Calculated properties

ZnSc₂N [#63] was studied in GGA-PBEsol, where its lowest Γ-point phonon frequency excluding acoustic modes (imaginary reported as negative) equals 92.53 cm⁻¹.

Sr2NiCu [R3m] was studied in GGA-PBEsol, where its lowest Γ-point phonon frequency excluding acoustic modes (imaginary reported as negative) equals 75.06 cm⁻¹.

RuV₈ [#139] was studied in MACE-MPA-0 (machine-learned potential), where its lowest Γ-point phonon frequency excluding acoustic modes (imaginary reported as negative) equals 151.6 cm⁻¹.

Within GGA-PBEsol, orthorhombic VGdO₃ (remark: not the ground state) is found to have a lowest Γ-point phonon frequency excluding acoustic modes (imaginary reported as negative) of 78.88 cm⁻¹.